## monoclinic RbSrAsS4 (P21/m, No. 11)
r2SCAN+rVV10 results
effective mass of electrons along the crystallographic b axis: 0.51 mₑ
electron m* at 7° relative to the a–b plane normal: 1.3 mₑ
electron effective mass along a direction 7° from [100]: 1.8 mₑ

## tetragonal Sr2UO2N2 (I4/mmm, No. 139)
r2SCAN results
ab-plane effective electron mass: 47 mₑ

## orthorhombic CaMgSiO4 (calcium magnesium orthosilicate) (Pnma, No. 62)
r2SCAN results
a-axis electron effective mass: 0.43 mₑ
effective electron mass in the c direction: 0.44 mₑ
effective mass of electrons along the crystallographic b axis: 0.45 mₑ

## orthorhombic MgZnMnO4 (Imma, No. 74)
r2SCAN+U results
effective mass of electrons along the crystallographic b axis: 0.95 mₑ
a-axis electron effective mass: 0.99 mₑ
effective electron mass in the c direction: 3.7 mₑ

## orthorhombic Na5MnZr2F15 (Cmcm, No. 63)
r2SCAN+U results
effective electron mass in the c direction: 7.3 mₑ
a-axis electron effective mass: 13 mₑ
effective mass of electrons along the crystallographic b axis: 14 mₑ

## orthorhombic TlAgCu2Br4 (I222, No. 23)
r2SCAN+rVV10 results
a-axis electron effective mass: 0.40 mₑ
effective mass of electrons along the crystallographic b axis: 1.0 mₑ
effective electron mass in the c direction: 1.1 mₑ

## orthorhombic FrAgNpSe3 (Cmcm, No. 63)
r2SCAN+rVV10 results
effective electron mass in the c direction: 2.6 mₑ
a-axis electron effective mass: 4.2 mₑ

## Ba3Sn2As4 (P21/c)
r2SCAN+rVV10 results
electron effective mass along a direction 19° from [100]: 0.41 mₑ
electron m* at 19° relative to the a–b plane normal: 0.62 mₑ
effective mass of electrons along the crystallographic b axis: 2.5 mₑ

## monoclinic Rb2SmYTe4 (P2/m, No. 10)
r2SCAN+rVV10 results
effective mass of electrons along the crystallographic b axis: 0.43 mₑ
a-axis electron effective mass: 0.46 mₑ
conduction-band effective mass normal to the (001) plane: 0.74 mₑ

## monoclinic CsBaMnS4 (P21/m, No. 11)
r2SCAN+rVV10 results
electron effective mass along a direction 8° from [100]: 0.94 mₑ
effective mass of electrons along the crystallographic b axis: 1.0 mₑ
electron m* at 8° relative to the a–b plane normal: 6.9 mₑ

## monoclinic C16H8F2N2O2 (P21/c, No. 14)
r2SCAN+rVV10 results
effective mass of electrons along the crystallographic b axis: 2.6 mₑ
a-axis electron effective mass: 16 mₑ

## monoclinic K3Ba2UO6 (C2/m, No. 12)
r2SCAN+U results
electron m* at 14° relative to the a–b plane normal: 1.9 mₑ
effective mass of electrons along the crystallographic b axis: 3.6 mₑ
electron effective mass along a direction 14° from [100]: 4.1 mₑ

## tetragonal Rb3Mn2Cl7 (I4/mmm, No. 139)
r2SCAN+U+rVV10 results
ab-plane effective electron mass: 1.5 mₑ
effective electron mass in the c direction: 49 mₑ

## tetragonal GdCrO4 (gadolinium chromate(V)) (I4122, No. 98)
r2SCAN+U results
ab-plane effective electron mass: 5.8 mₑ
effective electron mass in the c direction: 2.3 mₑ

## triclinic Gd3Lu5O12 (P1, No. 1)
r2SCAN results
me* at 12° from [011]: 0.53 mₑ
me* at 9° from [110]: 0.54 mₑ
me* at 7° from [101]: 0.55 mₑ

## triclinic C13H8BrI2NO (P-1, No. 2)
r2SCAN+rVV10 results
electron effective mass along a direction 2° from [100]: 3.5 mₑ
me* at 14° from [01−1]: 30 mₑ
me* at 8° from [111]: 45 mₑ

## LiB(OH)4 (Pbca)
r2SCAN results
effective mass of electrons along the crystallographic b axis: 0.57 mₑ
a-axis electron effective mass: 0.57 mₑ
effective electron mass in the c direction: 0.61 mₑ

## MgCr2V2S8 (Imm2)
r2SCAN results
a-axis electron effective mass: 2.3 mₑ
effective electron mass in the c direction: 3.1 mₑ
effective mass of electrons along the crystallographic b axis: 8.9 mₑ

## orthorhombic Rb4Mg3H10 (Cmce, No. 64)
r2SCAN results
a-axis electron effective mass: 0.57 mₑ
effective mass of electrons along the crystallographic b axis: 0.57 mₑ
effective electron mass in the c direction: 0.58 mₑ

## LuAgSe2 (P-3m1)
r2SCAN results
ab-plane effective electron mass: 0.47 mₑ
effective electron mass in the c direction: 1.7 mₑ

## Na5AuO2(CO3) (Pmm2)
r2SCAN results
effective electron mass in the c direction: 0.45 mₑ
a-axis electron effective mass: 1.1 mₑ
effective mass of electrons along the crystallographic b axis: 8.7 mₑ

## trigonal Cm2O2(CN2) (P-3m1, No. 164)
r2SCAN results
ab-plane effective electron mass: 1.6 mₑ
effective electron mass in the c direction: 2.2 mₑ

## PaAsS4 (C2)
r2SCAN+rVV10 results
effective electron mass in the c direction: 2.1 mₑ
effective mass of electrons along the crystallographic b axis: 3.3 mₑ

## Ag3(PF6)F2 (C222)
r2SCAN+rVV10 results
effective mass of electrons along the crystallographic b axis: 0.59 mₑ
a-axis electron effective mass: 0.85 mₑ
effective electron mass in the c direction: 1.1 mₑ